DFT results

| Formula | Symmetry | Case | Method | Remark | Result |
|---|---|---|---|---|---|
| RhSi | Pnma | Si excess of 0.2 at.% | RPBE + transition-state theory with r2SCAN vibrations | the same calculation in r2SCAN missed its lab check on diffusion in compounds; a lower path may exist | Ea of Rh net-transport diffusivity (not tracer) at 300 °C, ∥ c 2.72 eV; log10 of the mass-transport (non-tracer) diffusion coefficient of Rh along the c axis in cm²/s at 100 °C -41.7; log10 of the mass-transport (non-tracer) diffusion coefficient of Rh along the c axis in cm²/s at 300 °C -28.9; log10 of the mass-transport (non-tracer) diffusion coefficient of Rh along the c axis in cm²/s at 400 °C -25.4 |
| Rh₂Si | Pnma | Si excess of 0.2 at.% | r2SCAN + transition-state theory with r2SCAN vibrations | this method missed its lab check on diffusion in compounds; a lower path may exist | Ea of the net-transport (non-tracer) diffusivity of Rh along a at 300 °C 1.59 eV; log10 of the mass-transport (non-tracer) diffusion coefficient of Rh along the a axis in cm²/s at 100 °C -26.2; log10 of the mass-transport (non-tracer) diffusion coefficient of Rh along the a axis in cm²/s at 300 °C -18.7; log10 of the mass-transport (non-tracer) diffusion coefficient of Rh along the a axis in cm²/s at 400 °C -16.6; pre-exponential term D0 of Rh diffusion along [100] (net transport, not tracer) 2e-05 cm²/s; ΔV* for Rh diffusion ∥ a (net transport, not tracer) 0.84 atomic volumes |
| RhAl | Pm3̄m | Rh excess of 0.2 at.% | PBEsol + transition-state theory with r2SCAN vibrations | the same calculation in r2SCAN missed its lab check on diffusion in compounds; a lower path may exist | activation energy for net-transport (not tracer) diffusion of Rh at 300 °C 2.54 eV; lg D of Rh at 100 °C, mass-transport diffusivity rather than tracer diffusivity, D in cm² s⁻¹ -38.2; lg D of Rh at 300 °C, mass-transport diffusivity rather than tracer diffusivity, D in cm² s⁻¹ -26.0; lg D of Rh at 400 °C, mass-transport diffusivity rather than tracer diffusivity, D in cm² s⁻¹ -22.7 |